Simulation summary

Formula  Space group  System  Functional  Result
monoclinic BaS$_{4}$SrZr  P2$_{1}$/m, no. 11  -  MACE-MPA-0 (machine-learned potential)  volume per atom 30.4 Å³/atom
tetragonal AgCd$_{2}$Se$_{4}$Tl  I$\bar{4}$2m, no. 121  -  r2SCAN meta-GGA  volume per atom 29.1 Å³/atom
hexagonal triberyllium dinitride  P6$_{3}$/mmc, no. 194  +2.4% isotropic strain within the (0001) plane  DFT (PBEsol)  strain-induced change in total energy 13.29 meV atom⁻¹; average in-plane stress (σ$_{xx}$ + σ$_{yy}$)/2 (tensile > 0) 12.47 GPa
rhombohedral Al$_{3}$Sc$_{2}$Zn  R$\bar{3}$m, no. 166  -  HSE03+SOC  calculated band gap 0.00 eV